compound  system  functional  remark  ΔΦ_Bn (mean of top and bottom interfaces, up minus down polarization) [eV]  energy difference between the two polarisation directions (upward minus downward) [J m-2]
wurtzite Al₀.₆₇Sc₀.₃₃N(0001) capacitor with short-circuited Mo(110) electrodes  8 cation planes thick, ordered alloy with zigzag chains of the rarer cation, bcc Mo strained to fit the film, abrupt single-domain model, with 1 N removed and 1 O added for each outermost cation at its top interface  RPBE on r2SCAN+rVV10 geometries  not checked against measurements  -0.34  -0.70